Calculated properties

When the reaction [C6H5N]H* + MoO2(acac)2 → [C6H5N]MoO2(acac)* + Hacac (MoO2(acac)2 = bis(acetylacetonato)dioxomolybdenum) at a full inhibitor layer of aniline (bound by aniline → C6H6N* + ½ H2; 4.5 per nm²), less one molecule per cell, on clean TiN (100) facet (1.78 nm² surface unit cell) is calculated with r2SCAN+rVV10 (remark: not checked against measurements), the reaction energy with the products still adsorbed, referenced to the separated reactants is -0.95 eV and the ΔE_r for non-interacting reactants going to non-interacting products is -0.95 eV.
We ran ωB97M-V//r2SCAN+rVV10 on the reaction O-H* + ZrCp(NMe2)3 → O-Zr(C5H5)(NMe2)2* + HNMe2 (ZrCp(NMe2)3 = (cyclopentadienyl)tris(dimethylamido)zirconium) at a full inhibitor layer of (dimethylamino)trimethylsilane (bound by SiMe3(NMe2) + H* → SiC3H9* + C2H7N; 2.5 per nm²), less one molecule per cell, on amorphous HfO2 surface bearing 6.7 OH groups per nm² (1.19 nm² surface unit cell) (remark: not checked against measurements; one patch of a glass that a learned potential made) and found that its reaction energy with the products still adsorbed, referenced to the separated reactants is -1.43 eV.
We ran optB88-vdW//r2SCAN+rVV10 on the reaction Hf(MeCp)2Me2 → C14H19Hf* + H* (by C-H scission; Hf(MeCp)2Me2 = dimethylbis(methylcyclopentadienyl)hafnium) at a full inhibitor layer of butanethiol (bound by BuSH → C4H9S* + ½ H2; 6.1 per nm²), less one molecule per cell, on bare Cu(111) (1.48 nm² cell) (remark: not checked against measurements; a product has no bond to the surface, and might desorb) and found that its reaction energy with the products still adsorbed, referenced to the separated reactants is 0.85 eV.
We ran HSE06-D3(BJ)//r2SCAN+rVV10 on the reaction MoCl5 → MoCl4* + Cl* at a full inhibitor layer of phenylphosphonic acid (bound by PhPO3H2 + OH* → PC6H6O3* + H2O; 3.6 per nm²) on amorphous Al2O3 surface bearing 7.2 OH groups per nm² (1.11 nm² surface unit cell) (remark: not checked against measurements; one patch of a glass that a learned potential made; the slab has a lower form) and found that its reaction energy with the products still adsorbed, referenced to the separated reactants is 0.75 eV.
When the reaction O-[C3H9Si]* + Cu(hfac)2 → O-Cu(hfac)* + [C3H9Si]hfac (Cu(hfac)2 = bis(hexafluoroacetylacetonato)copper) at a full inhibitor layer of (dimethylamino)trimethylsilane (bound by SiMe3(NMe2) + H* → SiC3H9* + C2H7N; 2.8 per nm²), less one molecule per cell, on amorphous SiO2 surface bearing 4.1 OH groups per nm² (1.45 nm² surface unit cell) is calculated with ωB97M-V//r2SCAN+rVV10 (remark: not checked against measurements; one patch of a glass that a learned potential made; the slab has a lower form), the reaction energy with the products still adsorbed, referenced to the separated reactants is 0.47 eV and the ΔE_r for non-interacting reactants going to non-interacting products is 1.30 eV.
We ran r2SCAN+rVV10 on the reaction Mo(PhEt)2 → Mo(PhEt)* + PhEt (Mo(PhEt)2 = bis(ethylbenzene)molybdenum) on amorphous Si3N4 with 4.3 F and 4.3 NH per nm² (1.16 nm² cell) (remark: not checked against measurements; a structure isn't fully relaxed; its edge-sharing tetrahedra may be unusually reactive; one patch of a glass that a learned potential made; the slab has a lower form) and found that its ΔE_r for non-interacting reactants going to non-interacting products is 1.13 eV.
When the reaction Ru(tmm)(CO)3 → Ru(tmm)(CO)2* + CO* (Ru(tmm)(CO)3 = tricarbonyl(trimethylenemethane)ruthenium) at a full inhibitor layer of (dimethylamino)dimethyl(octyl)silane (bound by SiMe2(nOct)(NMe2) → SiC12H28N* + ½ H2; 1.9 per nm²) on bare Ru(0001) (1.57 nm² cell) is calculated with r2SCAN+rVV10 (remark: not checked against measurements), the reaction energy with the products still adsorbed, referenced to the separated reactants is -2.85 eV.
We ran optB88-vdW//r2SCAN+rVV10 on the reaction AlMe2(OiPr) → AlMe(OiPr)* + Me* (AlMe2(OiPr) = isopropoxodimethylaluminium) at a full inhibitor layer of aniline (bound by aniline → C6H6N* + ½ H2; 2.7 per nm²) on pristine W(110) (1.48 nm² surface unit cell) (remark: not checked against measurements; the inhibitors move aside, over an unknown barrier) and found that its reaction energy with the products still adsorbed, referenced to the separated reactants is -0.30 eV.